{"formula": "Ca2MnCrF10", "sg": "P-1", "case": "pressurized to 6 GPa", "xc": "AM05", "largest atomic spin magnetic moment [μ_B]": 3.543}
{"formula": "NaMnPO5", "sg": "P-1", "case": "+4.5% shear strain between [001] and [010]", "xc": "PBEsol", "largest atomic spin magnetic moment [μ_B]": 2.374, "energy difference ΔE with respect to the unstrained lattice [meV/atom]": 2.284, "τ [GPa]": 1.610}
{"formula": "SrCoPdO6", "sg": "P-31m", "case": "+1% uniaxial strain along [0001]", "xc": "optPBE-vdW", "largest atomic spin magnetic moment [μ_B]": 1.103}
{"formula": "TaMn2S6", "sg": "C2/m", "case": "ferromagnetic (010) sheets with alternating magnetization", "xc": "vdW-DF-cx", "largest atomic spin magnetic moment [μ_B]": 2.760}
{"formula": "Li2MnSnSe4", "sg": "I-4", "xc": "HSE06", "largest atomic spin magnetic moment [μ_B]": 4.465}
{"formula": "NdMgPO", "sg": "R-3m", "xc": "PBEsol", "largest atomic spin magnetic moment [μ_B]": 2.859}
{"formula": "MnTiF6", "sg": "Fm-3m", "case": "(111) biaxial strain, ε∥ = -1.5%, ε⊥ = 0", "xc": "r2SCAN", "largest atomic spin magnetic moment [μ_B]": 4.471}
{"formula": "Mn2CoSi", "sg": "F-43m", "xc": "M06-SX", "remark": "doubtful: the cells may be in different spin or electronic states, so their differences needn't come from the stated change", "largest atomic spin magnetic moment [μ_B]": 4.017}
{"formula": "Lu2VNiO6", "sg": "R-3", "xc": "r2SCAN", "largest atomic spin magnetic moment [μ_B]": 1.618}
{"formula": "CrPd2O6", "sg": "C2/m", "case": "spins alternating (010) planes", "xc": "HSE06", "largest atomic spin magnetic moment [μ_B]": 2.038}
{"formula": "Ga2CrTeO8", "sg": "Cmmm", "case": "+2.4% biaxial strain parallel to (001)", "xc": "r2SCAN", "largest atomic spin magnetic moment [μ_B]": 2.141, "half-trace of the in-plane stress tensor (compression negative) [GPa]": 8.425}
{"formula": "monoclinic FeNbO4", "sg": "P2/c", "case": "+2% biaxial strain parallel to (001)", "xc": "r2SCAN", "largest atomic spin magnetic moment [μ_B]": 4.127, "energy difference ΔE with respect to the unstrained lattice [meV/atom]": 7.870, "half-trace of the in-plane stress tensor (compression negative) [GPa]": 5.913}